## amorphous In-Ga-Zn oxide (In:Ga:Zn = 4:2:3), O atom (bonded to 1 In, 1 Ga and 1 Zn; 2.87 Å from the defect) at an O vacancy holding two H (charge +2; as one H on metal and a hydroxyl; the missing O was bonded to 1 In, 1 Ga and 2 Zn; nearest metals Ga at 1.8 Å, Zn at 2.1 Å, In at 2.5 Å, Zn at 2.9 Å and Zn at 3.5 Å)
HSE06 on r2SCAN geometries results
remark: such values missed their lab check; a learned potential made the glass
quadrupole coupling C_Q of ¹⁷O: 6.08 MHz

## CH3C(O)CC(CH2)O* dissociation to CH3C(O)CC(CH)O* + H* at the (110) surface of molybdenum
optB88-vdW//rev-vdW-DF2 results
remark: the same calculation in rev-vdW-DF2 missed its lab check
activation barrier from the adsorbed reactant: 0.99 eV

## zincblende boron monophosphide in F-43m, Mg_i defect, charge +2, no free-carrier scattering, 1e20 defects/cm³
HSE06 (partly with r2SCAN force constants) + T-matrix and Boltzmann transport results
remark: the same calculation in r2SCAN missed its lab check on dopants that give free carriers; from a small supercell, whose images affect the defect strongly
lattice thermal conductivity at 300 K (with only the defect's force-constant change, as if it had no mass): 319 W/(m K)

## one Cd atom on suspended single-layer 1H-TaS2 containing one Ta vacancy
r2SCAN+rVV10 on rev-vdW-DF2 geometries results
remark: this method missed its lab check; noisy, as this method makes the sheet falsely magnetic
binding energy (at its deepest site, against the free atom, positive if bound): 3.19 eV
energy relative to an adatom on the pristine sheet (at its deepest site): -2.57 eV

## amorphous SiO2 with 4.1 OH per nm², reaction O-H* + Hf(NMe2)4 → O-Hf(NMe2)3* + HNMe2 (Hf(NMe2)4 = tetrakis(dimethylamido)hafnium) at a full inhibitor layer of butyltrihydroxysilane (bound by Si(nBu)(OH)3 + H* → SiC4H11O2* + H2O; 2.8 per nm²), less one molecule per cell,, 1.45 nm² cell, gas at 10 Pa
transition-state theory on rev-vdW-DF2//r2SCAN+rVV10 results
remark: not checked against measurements; one patch of a glass that a learned potential made; the slab has a lower form; with estimated vibrations
Arrhenius activation energy of desorption of the gaseous product (250 °C): 0.53 eV
log10 of the rate constant of desorption of the gaseous product in s⁻¹ (250 °C): 11.7

## Al3Ru2 in I4/mmm, oxygen trapped by the aluminum vacancy, the lowest of the inequivalent Al sites, O next to 4 Al and 1 Ru, one Ru atom moved from its own site to a site of Al, including the vacancy's formation, O taken from H2O with release of H2, removed Al referred to the pure element
PBEsol on rescaled r2SCAN geometries results
remark: not checked against measurements
solution energy (without zero-point energy): 3.33 eV
solution energy (with zero-point energy from r2SCAN): 3.11 eV

## a 4-layer stack of BN in Ab Bc Cb Ac stacking, sites lettered from the bottom, anions in capitals
LDA results
remark: not checked against measurements
mean electrostatic potential at layer 2's atoms minus layer 1's (from the bottom): 161.1 mV
mean electrostatic potential at layer 3's atoms minus layer 2's (from the bottom): 0.0 mV
mean electrostatic potential at layer 4's atoms minus layer 3's (from the bottom): -161.1 mV

## aluminium nitride in P63mc, cleavage along a (10-10) plane doped with Be at Al sites, wurtzite structure, 1.62 Be per nm² or 1 per 4 primitive cells of the plane, neutral cell, cut between atomic planes 1.79 Å apart, with Al and N outermost on both sides
r2SCAN results
rigid separation energy (at a rigid opening of 0.25 Å): 0.568 J/m²
rigid separation energy (at a rigid opening of 0.45 Å): 1.395 J/m²
rigid separation energy (at a rigid opening of 0.65 Å): 2.245 J/m²
rigid separation energy (at a rigid opening of 0.9 Å): 3.180 J/m²
rigid separation energy (at a rigid opening of 1.4 Å): 4.469 J/m²
rigid separation energy (at a rigid opening of 2.2 Å): 5.358 J/m²

## the reaction Al(N(CH3)2)F2* → Al(N(CH3)2)F* + F* on Al/Co-terminated CoAl(110)
harmonic transition-state theory on r2SCAN+rVV10//rev-vdW-DF2 results
remark: the same calculation in rev-vdW-DF2 missed its lab check on barriers; no saddle was found on the path; the slab's lower magnetic state isn't used
log10 of the forward rate constant in s⁻¹ (200 °C): 7.7
log10 of the forward rate constant in s⁻¹ (300 °C): 8.9
log10 of the forward rate constant in s⁻¹ (400 °C): 9.7
log10 of the backward rate constant in s⁻¹ (300 °C, per site at unit coverages): 13.1
log10 of the reaction probability per collision from the gas (300 °C): 0.0

## amorphous indium-zinc oxide (1:2 In:Zn), In atom (bonded to 6 O; 3.12 Å from the defect) at interstitial H (charge +1; as a hydroxyl; nearest metals Zn at 2.4 Å, Zn at 2.6 Å, Zn at 2.6 Å, Zn at 2.6 Å and Zn at 2.7 Å)
HSE06 on r2SCAN geometries results
remark: such values missed their lab check, which had only other elements; a learned potential made the glass; the structure isn't a minimum in HSE06
quadrupole coupling C_Q of ¹¹⁵In: 172 MHz

## unsupported (010) nanosheet comprising 6 cationic layers of orthorhombic Pca21-Hf0.5Zr0.5O2, polar axis c, Hf and Zr in alternate planes, with 2 × (O replaced by 2 F) on each face per 27 Å² cell
one-shot HSE06 on r2SCAN+rVV10 orbitals and geometries results
remark: this method missed its lab check; it may have no barrier to the lower form; only metastable; the k-mesh can miss a band edge
ionisation energy (from the bulk band edge, mean of both faces): 8.52 eV

## surface obtained by adding 0.8 HCl units per nm² to clean Si(100) with p(2×2) dimer buckling, recoil ejection of Cl from the surface, kick along the outward normal to the Cl atom, which has 1 Cl-Si bond to the surface and is outermost, 1.18 nm² cell at 0 K
r2SCAN molecular dynamics results
remark: not checked against measurements
outward kinetic energy left to the Cl once it has escaped (estimated after a recoil of 5.064 eV): 0.15 eV
outward kinetic energy left to the Cl once it has escaped (estimated after a recoil of 6.051 eV): 1.36 eV